DFT results

At the r2SCAN ΔSCF on r2SCAN+rVV10 geometries level, a surface Ta atom (bonded to H and 10 Ta, and to C and Al of the adsorbate; level with the adsorbate-free surface's top heavy atom) beside reacted AlMe2(OiPr) (split into C5H12AlO (on Ta) and H (on Ta)) on adsorbate-free Ta(110) (0.81 nm⁻² coverage) (remark: its lab check passed, but had no case like this; other products may be lower) shows a core-level Ta 4f7/2 binding energy (from the Fermi level, calibrated to one measured line) of 21.90 eV, a core-level Ta 4f7/2 binding-energy shift (relative to the substrate's own line) of 0.33 eV, an initial-state part of the Ta 4f7/2 shift (relative to the substrate's own line) of 0.31 eV and a final-state (screening) part of the Ta 4f7/2 shift (relative to the substrate's own line) of 0.02 eV.